First-principles data

Task: estimate the DFT-r2SCAN result for monoclinic Na$_{3}$CePu$_{2}$S$_{6}$ (space group C2/m, monoclinic).
Answer: formation energy -2.0 eV/atom

Q: What does DFT-r2SCAN give for triclinic TmWO$_{4}$Cl (space group P$\bar{1}$, triclinic)?
A: The electron density of states mass is 1.7 m_e, the effective density of conduction states at 300 K is 5.6e+19 per cm³, the distance to the next conduction band is 0.32 eV, the hole mass is 1.9 m_e, the hole density of states mass is 4.8 m_e and the effective density of valence states at 300 K is 2.6e+20 per cm³.

Q: What does DFT-r2SCAN give for hexagonal ScNi$_{2}$Ge (space group P6$_{3}$/mmc, hexagonal)?
A: The permittivity at 633 nm (ε1) is -0.49 and the permittivity at 633 nm (ε2) is 11.

Q: What does DFT-HSE06 give for trigonal Ba$_{2}$H$_{2}$Se (space group P$\bar{3}$m1, trigonal)?
A: The calculated band gap is 2.9 eV.

Task: estimate the DFT-r2SCAN result for tetragonal Ti$_{5}$Mo$_{4}$In (space group P4/mmm, tetragonal).
Answer: permittivity at 633 nm (ε1) -0.77 and permittivity at 633 nm (ε2) 19

Q: What does DFT-r2SCAN give for hexagonal YCo$_{4}$B (space group P6/mmm, hexagonal)?
A: The interband ε2 (3 eV) is 14 and the interband ε2 (5 eV) is 6.9.

Task: estimate the DFT-r2SCAN result for KPd2(PO4)3 (space group R-3).
Answer: volume 12 Å³/atom

Q: What does r²SCAN+rVV10 give for the Mössbauer hyperfine parameters of 119Sn in trigonal CsNaSnI$_{6}$ (space group P312, trigonal)?
A: The isomer shift against CaSnO3 or SnO2 (Sn) is 1.42 mm/s, the quadrupole splitting (Sn) is 0.03 mm/s, the field gradient Vzz (Sn) is -0.41 ×10²¹ V/m² and the field gradient's asymmetry (Sn) is 0.00.

Task: estimate the DFT-r2SCAN result for cubic IrHgIn$_{3}$ (space group Pm$\bar{3}$m, cubic).
Answer: nearest neighbours (Ir–In) 2.58 Å and nearest neighbours (Hg–In) 3.65 Å

Task: estimate the DFT-r2SCAN result for MgNbGe (space group P4/nmm).
Answer: colour CIELAB (L*) 75, colour CIELAB (a*) -3, colour CIELAB (b*) 1 and colour CIELAB (C*) 3

Task: estimate the DFT-r2SCAN result for monoclinic Ag$_{5}$BrCl$_{5}$ (space group C2/m, monoclinic).
Answer: interband ε2 (0.5 eV) 8.5, interband ε2 (0.75 eV) 6.6, interband ε2 (1 eV) 1.9, interband ε2 (1.25 eV) 1.2, interband ε2 (1.5 eV) 0.32 and interband ε2 (2 eV) 0.08

Task: estimate the DFT-r2SCAN result for tetragonal CaYPt$_{4}$Si$_{4}$ (space group P4mm, tetragonal).
Answer: interband ε2 (3 eV) 8.6 and interband ε2 (5 eV) 7.6

Task: estimate the DFT-r2SCAN result for tetragonal YScAu$_{2}$ (space group P4/mmm, tetragonal).
Answer: interband ε2 (3 eV) 7.4 and interband ε2 (5 eV) 5.9

Q: What does DFT-r2SCAN give for monoclinic Au$_{6}$GaAl$_{3}$ (space group P2$_{1}$/m, monoclinic)?
A: The electrons per atom (filled shells, Al 3p) is 2.3 and the band centre from the Fermi level (filled shells, Al 3p) is -4.37 eV.

Q: What does r²SCAN+rVV10 give for K3La2AcTe6 (space group C2/m)?
A: The electrons per atom (filled shells, K 3p) is 6.0, the band centre from the valence band top (filled shells, K 3p) is -13.31 eV, the electrons per atom (filled shells, La 5d) is 1.8, the electrons per atom (filled shells, La 4f) is 0.2, the band centre from the valence band top (filled shells, La 4f) is -0.64 eV and the electrons per atom (filled shells, Ac 6d) is 1.9.

Task: estimate the DFT-r2SCAN result for monoclinic BaTiS$_{4}$ (space group C2/c, monoclinic).
Answer: r2SCAN gap without the coupling 1.58 eV

Task: estimate the DFT-r2SCAN result for monoclinic Sr$_{2}$CuAu (space group P2$_{1}$/m, monoclinic).
Answer: electrons per atom (filled shells, Cu 3d) 9.9, band centre from the Fermi level (filled shells, Cu 3d) -2.75 eV, electrons per atom (filled shells, Au 5d) 9.8 and band centre from the Fermi level (filled shells, Au 5d) -4.89 eV

Task: estimate the r²SCAN+rVV10 result for rhombohedral Ge$_{4}$Te$_{3}$Se (space group R3m, rhombohedral).
Answer: elastic constant (C11) 95.3 GPa, elastic constant (C12) 21.1 GPa, elastic constant (C13) 24.3 GPa, elastic constant (C33) 38.4 GPa, elastic constant (C44) 35.8 GPa and elastic constant (C14) 21.6 GPa

Task: estimate the DFT-r2SCAN result for BaCu2CoSe4 (space group Ama2).
Answer: volume 25 Å³/atom

Q: What does DFT-r2SCAN give for hexagonal YRhAl (space group P$\bar{6}$2m, hexagonal)?
A: The formation energy is -0.9 eV/atom.

Task: estimate the DFT-r2SCAN result for rhombohedral MnCr$_{2}$TiSe$_{6}$ (space group R3, rhombohedral).
Answer: bulk modulus 76 GPa

Task: estimate the DFT-r2SCAN result for hexagonal CaCrGe$_{3}$ (space group P6$_{3}$/mmc, hexagonal).
Answer: electrons per atom (filled shells, Cr 3d) 5.1, band centre from the Fermi level (filled shells, Cr 3d) -2.04 eV, electrons per atom (filled shells, Ge 4s) 1.5, band centre from the Fermi level (filled shells, Ge 4s) -8.61 eV, electrons per atom (filled shells, Ge 4p) 3.1 and band centre from the Fermi level (filled shells, Ge 4p) -2.94 eV

Q: What does DFT-r2SCAN give for tetragonal La$_{2}$Zn$_{7}$Sn (space group P$\bar{4}$m2, tetragonal)?
A: The absorption of a small sphere in water (400 to 700 nm) is 16 μm²/μm³ and the absorption of a small sphere in water (700 to 1350 nm) is 5.9 μm²/μm³.

Task: estimate the r²SCAN+rVV10 result for CeAmPo6 (space group Amm2).
Answer: site moments (Ce) 0.93 μB and site moments (Am) 6.43 μB

Q: What does r²SCAN+rVV10 give for monoclinic Hg$_{2}$ZnTe$_{3}$ (space group Cc, monoclinic)?
A: The mean Bader basin volume (Hg) is 29.4 Å³, the mean Bader basin volume (Zn) is 17.2 Å³ and the mean Bader basin volume (Te) is 39.2 Å³.

Task: estimate the r²SCAN+rVV10 result for K2PdBr2Cl2 (space group Cmmm).
Answer: electron density of states mass 1.2 m_e, effective density of conduction states at 300 K 3.5e+19 per cm³, distance to the next conduction band 4.22 eV, hole mass 3.7 m_e, hole density of states mass 6.0 m_e and effective density of valence states at 300 K 3.7e+20 per cm³

Q: What does DFT-r2SCAN give for orthorhombic Ti$_{3}$Pd$_{2}$Si$_{3}$ (space group Cmcm, orthorhombic)?
A: The permittivity at 633 nm (ε1) is 1.5 and the permittivity at 633 nm (ε2) is 19.

Task: estimate the DFT-r2SCAN result for monoclinic RhO(PO$_{4}$) (space group C2/c, monoclinic).
Answer: volume 12 Å³/atom

Q: What does DFT-r2SCAN give for monoclinic Li$_{4}$TiTe$_{3}$O$_{12}$ (space group P2, monoclinic)?
A: The volume is 11 Å³/atom.

Q: What does DFT-r2SCAN give for Hf2PdGa (space group Amm2)?
A: The electrons per atom (filled shells, Ga 4p) is 2.5 and the band centre from the Fermi level (filled shells, Ga 4p) is -2.78 eV.

Task: estimate the DFT-r2SCAN result for cubic Bi$_{13}$O$_{20}$ (space group I23, cubic).
Answer: other spins edge below the valence band top 0.68 eV and other spins edge above the conduction band bottom 1.33 eV

Task: estimate the r²SCAN+rVV10 result for USn4Se7 (space group Cm).
Answer: sizes of spin moments (with spin-orbit coupling, U) 1.70 μB and net spin moment (with spin-orbit coupling) 1.87 μB per formula unit